{"compound": "TiAgIn", "system": "(11-20)-oriented film, approximately 9 Å thick, with Mg on the outermost Ag sites", "method": "r2SCAN", "net moment [μB/atom]": 0.46}
{"compound": "SrTcO3", "system": "(110) film, about 10 Å thick (on the ordered crystal's own axes), with S for the outermost O", "method": "WC", "electron affinity [eV]": 3.73}
{"compound": "hexagonal YSi2 (yttrium disilicide)", "space_group": "P6/mmm, No. 191", "method": "MGGAC", "density of states within about 0.4 eV of the Fermi level [states/eV per atom]": 0.521}
{"compound": "Nb4B2SnAs", "space_group": "P-6m2", "method": "PBEsol", "energy of formation [eV/atom]": -0.63}
{"compound": "orthorhombic Pd3Cu3Ga2", "space_group": "Pmmm, No. 47", "system": "neutral Pd on the Ga site (Pd_Ga), relative to the pure elements, supercell of 32 atoms", "method": "optB88-vdW", "remark": "doubtful: it includes the strain energy of another functional's geometry", "defect formation energy [eV]": 0.47}
{"compound": "orthorhombic NbW2ReSe8", "space_group": "Imm2, No. 44", "system": "neutral vacancy on the Se sublattice (V_Se) (site 2 of 4), supercell of 24 atoms", "method": "HSE06+D3(BJ)", "computed widest gap near the Fermi level [eV]": 0.448, "computed gap between filled and empty levels [eV]": 0.448}
{"compound": "Co2Cu5", "space_group": "Immm", "system": "(100) surface, 3.7 Å film", "method": "PBEsol", "remark": "doubtful", "spin polarisation near the Fermi level [%]": -66.09}
{"compound": "tetragonal In2GaTe2Se(100)", "space_group": "I4mm, No. 107", "system": "4.2 Å thick film", "method": "HSE06", "remark": "doubtful: it includes the strain energy of another functional's geometry", "surface energy [J/m2]": 0.12}
{"compound": "Na2ZnGe2Se6", "space_group": "Fmmm", "system": "As substituting for Se (2-fold site), 1 in 24", "method": "r2SCAN", "computed gap between filled and empty levels [eV]": 0.561}
{"compound": "Sc6Sn2S", "space_group": "P-3m1", "method": "HSE06", "density of states within about 0.4 eV of the Fermi level [states/eV per atom]": 0.706}
{"compound": "tetragonal Y2IrSi2(100)", "space_group": "P4/mbm, No. 127", "system": "6.4 Å thick film", "method": "PBEsol", "work function [eV]": 3.47}
{"compound": "tetragonal TiNbPdZn", "space_group": "P4mm, No. 99", "method": "PET-OMAD-S (machine-learned potential)", "remark": "without LO-TO splitting", "top optical phonon [cm-1]": 252}
{"compound": "Zr2InGa2", "space_group": "P4/mbm", "system": "neutral In-on-Ga antisite, 30-atom cell", "method": "PBEsol", "density of states within about 0.4 eV of the Fermi level [states/eV per atom]": 0.474}
{"compound": "CaSnS2", "space_group": "P4/nmm", "system": "(100) surface, 8.1 Å film", "method": "HSE06", "surface energy [J/m2]": 0.30}
{"compound": "trigonal CoNiCu2(11-20)", "space_group": "P3m1, No. 156", "system": "6.2 Å thick film", "method": "PBEsol", "work function [eV]": 4.55}
{"compound": "Nb6WMo5", "space_group": "Immm", "system": "(001) surface, 6.8 Å film", "method": "BEEF-vdW", "work function [eV]": 4.72}
{"compound": "monoclinic Sr3Cu2In4", "space_group": "C2/m, No. 12", "method": "r2SCAN", "volume [Å³/atom]": 27.2}
{"compound": "hexagonal V4GeSiN2(11-20)", "space_group": "P-6m2, No. 187", "system": "7.3 Å thick film", "method": "HSE06", "computed band gap [eV]": 0.00}
{"compound": "rhombohedral Sc4IrPt2Zn", "space_group": "R-3m, No. 166", "system": "neutral vacancy on the Zn sublattice (V_Zn), relative to the pure elements, supercell of 32 atoms", "method": "HSE06", "remark": "doubtful: it includes the strain energy of another functional's geometry", "defect formation energy [eV]": 0.33}
{"compound": "rhombohedral Ir4Sb4Se3S", "space_group": "R3, No. 146", "method": "vdW-DF-cx", "remark": "doubtful: it includes the strain energy of another functional's geometry", "energy of mixing from IrSbSe and IrSbS in the P213 structure [meV/atom]": 8.677}
{"compound": "trigonal Ga2B4As3Sb3", "space_group": "P3m1, No. 156", "system": "neutral vacancy on the Sb sublattice (V_Sb) (site 3 of 3), relative to the pure elements, supercell of 36 atoms", "method": "SCAN+rVV10", "remark": "doubtful: it includes the strain energy of another functional's geometry", "defect formation energy [eV]": 2.34}
{"compound": "TlMnAsI6", "space_group": "P312", "method": "PBEsol", "net moment [μB/atom]": 0.56}
{"compound": "tetragonal IrAu2Zn5(100)", "space_group": "I4/mmm, No. 139", "system": "6.0 Å thick film", "method": "r2SCAN", "remark": "doubtful: the cells may differ in a second way, such as a distortion that only some of them made, so their differences needn't come from the stated change", "surface energy [J/m2]": 1.24}
{"compound": "Co5Pt2", "space_group": "C2/m", "method": "PBEsol", "shortest distance between two atoms [Å]": 2.507}